orthorhombic Ga₂AlB₂N₅ (Imm2, no. 44), pressurized to 2 GPa by HSE → theoretical electronic band gap 4.2 eV
monoclinic GaAl₃N₃P (Cm, no. 8) by HISS → theoretical electronic band gap 1.2 eV
monoclinic Ga₂AlP₂As (Cm, no. 8), uniaxial strain ε = +1.6% along [100] by DD-PBE0 → theoretical electronic band gap 1.9 eV
orthorhombic Ti₄NiPd (Cmmm, no. 65) by OFR2 → theoretical electronic band gap 0.0 eV
tetragonal Sc₃Ti₃W₂Zn₄ (I4/mmm, no. 139) by r²SCAN+D3(BJ)-ATM → theoretical electronic band gap 0.0 eV
WMoRhRu (Pmmm) by HSE → theoretical electronic band gap 0.0 eV
rhombohedral MnZnSn₂O₆ (R3, no. 146) by HSE → theoretical electronic band gap 2.0 eV
Ni3Ga (Pm-3m) by AM05 → theoretical electronic band gap 0.0 eV; vs experiment: band gap = 0 eV (Cu3Au type, a metal, no gap)
tetragonal Ca₃Ga₂O₆ (I4/mmm, no. 139), pressurized to 9 GPa by GW (G₀W₀@PBEsol) → theoretical electronic band gap 3.7 eV
monoclinic CdZn₅S₄Te₂ (Cm, no. 8) by GLLB-SC → theoretical electronic band gap 1.6 eV
rhombohedral HgSnF₆ (R3̄, no. 148) by DFT-LDA → theoretical electronic band gap 2.5 eV
monoclinic PbZn₃TeSe₃ (Pm, no. 6) by r²SCAN50 → theoretical electronic band gap 3.8 eV
tetragonal LaScAl₂ (P4/mmm, no. 123) by r²SCAN → theoretical electronic band gap 0.0 eV
tetragonal RbMgCsF₄ (I4mm, no. 107) by HSE12 → theoretical electronic band gap 8.8 eV
orthorhombic WMoRhCu (Pmmm, no. 47) by HSE → theoretical electronic band gap 0.0 eV
monoclinic Ca₆Te₂S₃Se (C2, no. 5) by PBE0-1/3 → theoretical electronic band gap 3.8 eV
trigonal KLiBe₂Sb₂ (P3̄m1, no. 164) by MN12-SX → theoretical electronic band gap 1.5 eV
orthorhombic Mg₆La₄CuAg (Fmm2, no. 42) by HSE → theoretical electronic band gap 0.0 eV
PNSe (P32) by HSE → theoretical electronic band gap 2.6 eV
trigonal Rb₂KI₃ (P3̄m1, no. 164) by DD-RSH-CAM → theoretical electronic band gap 6.4 eV
ZnCdGa4O8 (C2/m), +2.4% shear strain between [001] and [010] by evGW0@r²SCAN → theoretical electronic band gap 3.0 eV
trigonal ordered Cd₀.₈₇₅Zn₀.₁₂₅S (P3m1, no. 156), cell parameters taken from Cd₇ZnSe₈ by DD-RSH-CAM → theoretical electronic band gap 2.3 eV
trigonal TiZr₃SSe₇ (P3m1, no. 156) by r²SCAN → theoretical electronic band gap 0.3 eV
cubic MnSi (Pm3̄m, no. 221) by PBEsol+DMFT → theoretical electronic band gap 0.0 eV; vs experiment: MnSi (P213): band gap = 0 eV (a metal, no gap)